DFT results

a-InGaZnO4 (low density, 5.24 g/cc), O atom (bonded to 1 Ga and 2 Zn; 3.55 Å from the defect) at interstitial H (charge +1; as a hydroxyl; nearest metals Ga at 2.3 Å, Zn at 2.6 Å, In at 2.6 Å, Zn at 3.1 Å and Zn at 3.4 Å)
functional: r2SCAN
remark: such values missed their lab check; a learned potential made the glass
NQCC C_Q for ¹⁷O: 5.02 MHz
electric field gradient asymmetry parameter: 0.51